scandium trialuminide in Pm-3m, cubic, substitutional Ta solute on the Sc site at a coherent (111) twin boundary, reflection twin, referenced to its site in the bulk; PBEsol on rescaled r2SCAN geometries (VASP) (remark: not checked against measurements; the reference site may not be converged); segregation energy at a site with 12 aluminum neighbours, 0.0 Å from the fault centre 0.085 eV; segregation energy at a site with 12 aluminum neighbours, 2.3 Å from the fault centre 0.004 eV